Relaxed structures from a DFT study of an ordered monolayer of the carboxylic acid C7H5F9O2 (R-COOH → RCOO* + H*, R = 1H,1H,2H,2H-perfluorohexyl, H* on a surface anion) on bare monoclinic WO3(001)

They can include metastable forms, forms that only their symmetry keeps from distorting, and reference structures, such as a clean host or a free molecule. Many lattices were held, and may come from another functional. Learned potentials proposed many of the starting structures, and made any amorphous part.

A slab (14 C, 18 F, 10 H, 52 O and 16 W atoms), relaxed in rev-vdW-DF2 with the first 32 atoms held:
110
Lattice="5.1873 5.2081 0 -5.2289 5.2081 0 0 0 48" pbc="T T F"
O -1.098 1.441 1.007
O -0.805 6.32 1
O -2.29 4.812 2.746
O 2.88 4.854 2.699
W -1.08 6.256 2.661
W 4.048 6.331 2.661
O -4.856 5.127 2.781
O -2.564 7.489 2.782
O 0.109 2.528 3.24
O 0.368 5.108 3.168
O 2.628 7.508 3.171
O 0.051 7.768 3.194
W 1.564 3.659 3.407
W -3.744 3.763 3.408
O 4.067 5.947 4.964
O -1.424 6.228 4.976
O 1.916 3.687 5.095
O -3.694 4.072 5.104
W -1.072 1.102 6.664
O 0.459 2.131 6.727
O -2.209 2.538 6.728
O 0.05 4.708 6.725
W -1.014 6.202 6.665
O 0.395 7.387 6.666
O 2.626 5.152 7.223
O -2.19 7.699 7.233
O -0.018 9.959 7.222
W 1.601 3.622 7.293
W -3.709 3.694 7.293
O -2.533 5.107 7.284
O -0.984 1.367 8.868
O -0.675 6.237 8.857
O 1.206 3.569 9.013
O 1.502 8.451 9.001
O -2.033 4.596 10.617
O 3.132 4.645 10.554
O -4.628 5.123 10.642
W -1.016 6.159 10.594
W 4.227 6.152 10.59
O -2.548 7.247 10.669
O 0.563 5.146 11.089
O 2.679 7.225 11.122
O 0.026 7.734 11.14
O 0.091 2.483 11.208
W 1.597 3.58 11.165
W 1.593 8.747 11.166
O 4.222 5.768 12.776
O -1.295 6.04 12.77
O 1.987 3.61 12.889
O -3.513 3.915 12.892
O 0.096 2.495 14.456
W -1.026 6.199 14.507
W 4.189 6.191 14.491
O 2.633 7.219 14.544
O 0.03 7.744 14.498
O 0.541 5.114 14.676
O -2.577 7.198 14.929
W 1.609 3.584 15.076
O -2.03 4.607 15.064
O 3.146 4.648 15.112
O -4.688 5.123 15.058
W 1.586 8.794 15.08
O -1.014 1.407 16.699
O -0.755 6.396 16.694
O 1.279 3.449 16.805
O 1.504 8.382 16.79
H 0.973 2.161 17.616
H -1.116 9.274 17.592
C -0.439 0.858 17.669
H 1.16 7.156 17.7
H -1.227 4.024 17.777
C -0.298 5.915 17.752
O 0.691 1.319 18.149
C 4.146 4.874 18.347
O 0.81 6.38 18.285
C -1.04 4.845 18.492
H 3.091 5.139 18.538
H -2.032 5.277 18.715
H 0.552 9.087 19.406
H 0.553 3.778 19.537
C -0.367 9.652 19.626
C -0.344 4.373 19.765
F -1.664 7.647 19.831
F -1.689 2.398 19.952
H -0.034 0.115 20.218
H -0.018 5.235 20.365
C -1.265 8.802 20.498
C -1.268 3.542 20.626
F 2.803 4.275 20.804
F -2.415 4.248 20.929
F 0.431 7.489 21.487
F 0.41 2.201 21.601
C -0.567 8.371 21.828
C -0.58 3.089 21.953
F -2.007 6.569 22.403
F 0.01 9.483 22.38
F 0.008 4.188 22.52
F 3.161 6.496 22.51
C -1.455 7.706 22.923
C -1.478 2.422 23.038
F 2.774 3.355 23.283
F -2.48 3.282 23.388
F 0.346 6.507 24
F 0.338 1.258 24.131
C -0.707 7.316 24.244
C -0.744 2.032 24.367
F -0.271 8.42 24.887
F -0.352 3.138 25.036
F -1.578 6.662 25.045
F 3.576 6.548 25.14

A slab (14 C, 18 F, 10 H, 52 O and 16 W atoms), relaxed in rev-vdW-DF2 with the first 32 atoms held:
110
Lattice="5.1873 5.2081 0 -5.2289 5.2081 0 0 0 48" pbc="T T F"
O -1.098 1.441 1.007
O -0.805 6.32 1
O -2.29 4.812 2.746
O 2.88 4.854 2.699
W -1.08 6.256 2.661
W 4.048 6.331 2.661
O -4.856 5.127 2.781
O -2.564 7.489 2.782
O 0.109 2.528 3.24
O 0.368 5.108 3.168
O 2.628 7.508 3.171
O 0.051 7.768 3.194
W 1.564 3.659 3.407
W -3.744 3.763 3.408
O 4.067 5.947 4.964
O -1.424 6.228 4.976
O 1.916 3.687 5.095
O -3.694 4.072 5.104
W -1.072 1.102 6.664
O 0.459 2.131 6.727
O -2.209 2.538 6.728
O 0.05 4.708 6.725
W -1.014 6.202 6.665
O 0.395 7.387 6.666
O 2.626 5.152 7.223
O -2.19 7.699 7.233
O -0.018 9.959 7.222
W 1.601 3.622 7.293
W -3.709 3.694 7.293
O -2.533 5.107 7.284
O -0.984 1.367 8.868
O -0.675 6.237 8.857
O 1.198 3.576 9.012
O 1.492 8.461 9.003
O 3.121 4.642 10.547
O -2.04 4.599 10.623
W -1.022 6.161 10.594
W 4.202 6.156 10.59
O -2.558 7.245 10.642
O -4.643 5.125 10.673
O 0.55 5.14 11.119
O 2.661 7.224 11.086
O 0.016 7.734 11.141
O 0.081 2.48 11.211
W 1.59 3.569 11.168
W 1.579 8.755 11.163
O 4.148 5.803 12.772
O -1.351 6.093 12.78
O 2.016 3.559 12.884
O -3.489 3.873 12.896
O 0.103 2.493 14.436
O 0.552 5.102 14.547
W -0.973 6.174 14.502
W 4.212 6.17 14.497
O 0.035 7.748 14.526
O 2.642 7.222 14.657
O -4.666 5.131 14.944
W 1.624 3.548 15.077
W -3.58 3.583 15.082
O -2.02 4.611 15.069
O 3.138 4.65 15.109
O -2.542 7.197 15.057
O -0.85 1.327 16.679
O -0.591 6.254 16.712
O 1.17 3.567 16.778
O 1.418 8.53 16.819
H -3.159 6.185 17.574
H 0.128 8.245 17.628
C -1.316 1.768 17.747
H -0.081 3.229 17.696
C -1.161 6.823 17.672
H 1.989 6.03 17.789
O -0.718 7.961 18.153
O -0.848 2.874 18.285
C -2.357 6.212 18.335
H -2.09 5.157 18.522
C 2.814 6.222 18.496
H 3.256 5.233 18.714
H 1.861 2.629 19.395
C -2.797 6.921 19.615
H 1.751 7.811 19.551
F -4.793 5.61 19.815
C 2.344 6.911 19.774
F 0.365 5.569 19.953
H -1.921 7.217 20.21
H -1.98 2.022 20.376
C -3.641 6.016 20.483
C 1.509 5.984 20.629
F -2.952 4.859 20.787
F 2.212 4.834 20.927
F 0.262 2.493 21.473
F 0.17 7.659 21.612
C 1.151 1.501 21.813
C 1.056 6.665 21.96
F 4.545 5.258 22.384
F -2.971 7.294 22.368
F -0.745 5.214 22.513
F 2.155 7.249 22.531
C 0.493 0.605 22.906
C 0.388 5.765 23.042
F -3.873 4.816 23.259
F 1.249 4.764 23.392
F -0.707 2.398 23.994
F -0.784 7.575 24.133
C 0.102 1.342 24.231
C -0.006 6.497 24.37
F 1.206 1.774 24.878
F 4.635 5.673 25.026
F 1.098 6.894 25.039
F -0.694 5.627 25.144

A slab (14 C, 18 F, 10 H, 52 O and 16 W atoms), relaxed in rev-vdW-DF2 with the first 32 atoms held:
110
Lattice="5.1873 5.2081 0 -5.2289 5.2081 0 0 0 48" pbc="T T F"
O -1.098 1.441 1.007
O -0.805 6.32 1
O -2.29 4.812 2.746
O 2.88 4.854 2.699
W -1.08 6.256 2.661
W 4.048 6.331 2.661
O -4.856 5.127 2.781
O -2.564 7.489 2.782
O 0.109 2.528 3.24
O 0.368 5.108 3.168
O 2.628 7.508 3.171
O 0.051 7.768 3.194
W 1.564 3.659 3.407
W -3.744 3.763 3.408
O 4.067 5.947 4.964
O -1.424 6.228 4.976
O 1.916 3.687 5.095
O -3.694 4.072 5.104
W -1.072 1.102 6.664
O 0.459 2.131 6.727
O -2.209 2.538 6.728
O 0.05 4.708 6.725
W -1.014 6.202 6.665
O 0.395 7.387 6.666
O 2.626 5.152 7.223
O -2.19 7.699 7.233
O -0.018 9.959 7.222
W 1.601 3.622 7.293
W -3.709 3.694 7.293
O -2.533 5.107 7.284
O -0.984 1.367 8.868
O -0.675 6.237 8.857
O 1.202 3.577 9.013
O 1.474 8.491 9.008
O -2.049 4.607 10.643
O 3.125 4.636 10.559
W -1.019 6.167 10.596
W 4.159 6.183 10.595
O -2.569 7.24 10.651
O -4.66 5.146 10.763
O 2.622 7.224 11.01
O 0.552 5.147 11.111
O -0.001 7.748 11.136
O 0.06 2.501 11.202
W 1.584 3.566 11.167
W 1.557 8.785 11.171
O 4.035 5.92 12.777
O -1.33 6.102 12.793
O 1.995 3.559 12.889
O -3.435 3.774 12.915
O 0.618 1.897 14.543
O 0.091 4.484 14.532
W -0.941 6.047 14.515
W 4.272 6.052 14.519
O 0.583 7.121 14.553
O 0.039 9.684 14.747
O -2.004 2.403 14.893
W 1.677 3.463 15.081
O -2.493 5.025 15.107
O 2.691 5.044 15.075
O -2.017 7.601 15.054
W 1.638 8.676 15.116
O -0.547 5.963 16.725
O -0.602 0.888 16.752
O 1.27 3.406 16.794
O 1.339 8.558 16.847
H 0.011 9.141 17.544
H 0.033 3.861 17.582
H -3.096 6.177 17.623
C -1.142 5.399 17.674
C 4.027 5.464 17.678
H 2.046 6.151 17.671
O -0.777 4.221 18.119
O -0.806 9.481 18.066
C -2.292 6.06 18.372
C 2.867 6.065 18.408
H -1.958 7.086 18.604
H 3.161 7.104 18.634
H -3.341 4.418 19.364
H 1.874 4.397 19.416
C -2.767 5.321 19.623
C 2.433 5.313 19.663
F 0.459 1.414 19.839
F 0.418 6.594 19.872
H -1.905 4.996 20.224
H 3.308 5.012 20.257
C -3.62 6.205 20.504
C 1.568 6.189 20.544
F -2.937 7.356 20.839
F 2.238 7.347 20.88
F 0.242 9.695 21.436
F 0.247 4.468 21.471
C -4.068 5.477 21.813
C 1.121 5.46 21.85
F -0.658 1.68 22.402
F -2.966 4.886 22.371
F 2.226 4.872 22.406
F -0.69 6.885 22.434
C 0.483 1.133 22.919
C 0.441 6.322 22.956
F 1.328 2.138 23.293
F 1.293 7.316 23.344
F -0.742 4.48 23.982
F -0.702 9.694 23.965
C 0.099 0.363 24.228
C 0.039 5.547 24.256
F 1.139 5.124 24.916
F -4.019 5.176 24.888
F -0.604 1.201 25.023
F -0.65 6.393 25.056

A slab (7 C, 9 F, 5 H, 50 O and 16 W atoms), relaxed in rev-vdW-DF2 with the first 32 atoms held:
87
Lattice="5.1873 5.2081 0 -5.2289 5.2081 0 0 0 48" pbc="T T F"
O -1.098 1.441 1.007
O -0.805 6.32 1
O -2.29 4.812 2.746
O 2.88 4.854 2.699
W -1.08 6.256 2.661
W 4.048 6.331 2.661
O -4.856 5.127 2.781
O -2.564 7.489 2.782
O 0.109 2.528 3.24
O 0.368 5.108 3.168
O 2.628 7.508 3.171
O 0.051 7.768 3.194
W 1.564 3.659 3.407
W -3.744 3.763 3.408
O 4.067 5.947 4.964
O -1.424 6.228 4.976
O 1.916 3.687 5.095
O -3.694 4.072 5.104
W -1.072 1.102 6.664
O 0.459 2.131 6.727
O -2.209 2.538 6.728
O 0.05 4.708 6.725
W -1.014 6.202 6.665
O 0.395 7.387 6.666
O 2.626 5.152 7.223
O -2.19 7.699 7.233
O -0.018 9.959 7.222
W 1.601 3.622 7.293
W -3.709 3.694 7.293
O -2.533 5.107 7.284
O -0.984 1.367 8.868
O -0.675 6.237 8.857
O 1.2 3.586 9.012
O 1.502 8.448 9.001
O -2.05 4.603 10.617
O 3.114 4.66 10.573
O -4.638 5.113 10.636
W -1.043 6.173 10.581
W 4.232 6.155 10.592
O -2.557 7.267 10.637
O 0.53 5.147 11.13
O 2.682 7.231 11.139
O 0.019 7.729 11.142
O 0.087 2.478 11.21
W 1.584 3.6 11.188
W 1.587 8.74 11.176
O -1.404 6.082 12.744
O 4.247 5.746 12.792
O 1.984 3.581 12.905
O -3.535 3.911 12.904
O 0.135 2.439 14.522
W 4.211 6.144 14.514
W -1.065 6.186 14.456
O 2.666 7.243 14.492
O 0.029 7.678 14.603
O 0.467 5.098 14.705
O -2.036 4.65 15.126
O 3.097 4.684 15.143
O -4.711 5.049 15.085
O -2.515 7.212 15.106
W 1.624 8.749 15.11
W 1.574 3.573 15.178
O -1.1 1.44 16.691
O 1.582 8.325 16.803
O 1.222 3.542 16.866
H -0.454 9.503 17.325
C 3.673 6.029 17.697
F -0.988 7.171 17.797
H 2.202 7.229 17.878
C 4.373 4.808 18.209
O 2.622 6.439 18.365
H 2.509 3.757 18.624
F -1.855 4.653 18.618
H -5.156 5.161 18.767
C 3.515 3.86 19.056
C -1.073 7.698 19.083
F -3.163 6.681 19.586
F 0.217 7.776 19.572
F 0.022 5.128 19.704
C -1.34 5.165 19.776
C -1.835 6.645 19.936
H 3.409 4.218 20.092
F -1.46 2.938 20.594
C -1.764 4.211 20.938
F -3.097 4.294 21.159
F -1.737 7.011 21.253
F -1.108 4.51 22.079

A slab (7 C, 9 F, 5 H, 50 O and 16 W atoms), relaxed in rev-vdW-DF2 with the first 32 atoms held:
87
Lattice="5.1873 5.2081 0 -5.2289 5.2081 0 0 0 48" pbc="T T F"
O -1.098 1.441 1.007
O -0.805 6.32 1
O -2.29 4.812 2.746
O 2.88 4.854 2.699
W -1.08 6.256 2.661
W 4.048 6.331 2.661
O -4.856 5.127 2.781
O -2.564 7.489 2.782
O 0.109 2.528 3.24
O 0.368 5.108 3.168
O 2.628 7.508 3.171
O 0.051 7.768 3.194
W 1.564 3.659 3.407
W -3.744 3.763 3.408
O 4.067 5.947 4.964
O -1.424 6.228 4.976
O 1.916 3.687 5.095
O -3.694 4.072 5.104
W -1.072 1.102 6.664
O 0.459 2.131 6.727
O -2.209 2.538 6.728
O 0.05 4.708 6.725
W -1.014 6.202 6.665
O 0.395 7.387 6.666
O 2.626 5.152 7.223
O -2.19 7.699 7.233
O -0.018 9.959 7.222
W 1.601 3.622 7.293
W -3.709 3.694 7.293
O -2.533 5.107 7.284
O -0.984 1.367 8.868
O -0.675 6.237 8.857
O 1.199 3.57 9.013
O 1.518 8.465 9.003
O 3.119 4.644 10.54
W 4.211 6.143 10.579
W -1.005 6.192 10.599
O -2.029 4.614 10.672
O -4.634 5.126 10.654
O -2.553 7.249 10.654
O 0.558 5.144 11.113
O 2.677 7.229 11.122
O 0.029 7.748 11.107
O 0.082 2.473 11.224
W 1.582 3.571 11.179
W 1.61 8.768 11.18
O 4.188 5.718 12.742
O -1.27 6.137 12.798
O 2.013 3.573 12.892
O -3.547 3.882 12.918
W -0.908 6.101 14.527
W 4.252 6.084 14.452
O 0.608 1.923 14.62
O 0.169 4.566 14.578
O 0.595 7.229 14.574
O -1.978 2.406 14.659
W -3.544 3.537 15.149
W 1.696 3.482 15.141
O -2.422 5.034 15.07
O 2.767 5.076 15.141
O -1.989 7.612 15.063
O 0.083 9.826 15.131
O -0.501 6.072 16.736
O 1.316 3.408 16.822
O 1.779 8.46 16.863
H -2.007 4.23 17.496
H 2.037 6.252 17.679
C -0.559 5.53 17.856
F -0.806 1.471 18.032
O -1.358 4.541 18.189
H 1.978 4.674 18.505
C 1.794 5.75 18.626
F -3.391 6.41 18.63
C 0.322 6.01 18.979
H 0.155 7.096 19.078
F 4.515 4.772 19.161
C 4.227 6.11 19.276
C 2.731 6.253 19.696
H 0.037 5.511 19.915
C -3.666 6.322 19.955
F 2.509 7.583 19.991
F 0.042 2.912 20.089
C 0.091 1.557 20.231
F -3.453 5.06 20.373
F -2.816 7.144 20.617
F 2.548 5.544 20.868
F -0.196 1.241 21.526

A slab (7 C, 9 F, 5 H, 50 O and 16 W atoms), relaxed in rev-vdW-DF2 with the first 32 atoms held:
87
Lattice="5.1873 5.2081 0 -5.2289 5.2081 0 0 0 48" pbc="T T F"
O -1.098 1.441 1.007
O -0.805 6.32 1
O -2.29 4.812 2.746
O 2.88 4.854 2.699
W -1.08 6.256 2.661
W 4.048 6.331 2.661
O -4.856 5.127 2.781
O -2.564 7.489 2.782
O 0.109 2.528 3.24
O 0.368 5.108 3.168
O 2.628 7.508 3.171
O 0.051 7.768 3.194
W 1.564 3.659 3.407
W -3.744 3.763 3.408
O 4.067 5.947 4.964
O -1.424 6.228 4.976
O 1.916 3.687 5.095
O -3.694 4.072 5.104
W -1.072 1.102 6.664
O 0.459 2.131 6.727
O -2.209 2.538 6.728
O 0.05 4.708 6.725
W -1.014 6.202 6.665
O 0.395 7.387 6.666
O 2.626 5.152 7.223
O -2.19 7.699 7.233
O -0.018 9.959 7.222
W 1.601 3.622 7.293
W -3.709 3.694 7.293
O -2.533 5.107 7.284
O -0.984 1.367 8.868
O -0.675 6.237 8.857
O 1.193 3.569 9.012
O 1.509 8.464 9.003
O 3.111 4.639 10.528
W 4.201 6.139 10.578
W -1.013 6.185 10.597
O -2.555 7.246 10.644
O -2.035 4.609 10.657
O -4.642 5.118 10.667
O 0.549 5.136 11.123
O 2.674 7.225 11.111
O 0.028 7.736 11.131
O 0.082 2.463 11.227
W 1.576 3.566 11.173
W 1.604 8.764 11.187
O 4.153 5.712 12.735
O -1.318 6.112 12.802
O 2.023 3.56 12.884
O -3.508 3.881 12.921
W 4.265 6.045 14.449
W -0.914 6.096 14.522
O 0.577 7.22 14.52
O 0.599 1.915 14.572
O 0.154 4.544 14.562
O -1.979 2.371 14.741
W 1.669 3.481 15.113
O 2.755 5.049 15.13
O -2.004 7.595 15.072
O 0.088 9.809 15.085
W -3.513 3.503 15.18
O -2.397 5.01 15.166
O -0.354 6.032 16.724
O 1.349 3.33 16.81
O 1.589 8.367 16.867
H -2.248 7.442 17.285
H 2.022 6.187 17.67
C -0.577 6.596 17.81
F 4.452 5.929 18.066
O -1.632 7.352 18.057
H 1.682 4.781 18.697
C 1.703 5.881 18.675
C 0.332 6.479 18.999
F -3.423 5.207 19.1
C 4.165 5.81 19.408
H 0.423 7.494 19.416
F -2.349 2.539 19.645
F 0.446 2.479 19.575
F 4.166 4.476 19.719
C 2.735 6.366 19.666
H -0.202 5.886 19.762
C 0.128 1.309 20.203
C -3.793 5.671 20.318
F -2.799 6.449 20.806
F 2.374 6.011 20.952
F -3.963 4.625 21.154
F -0.285 1.592 21.472
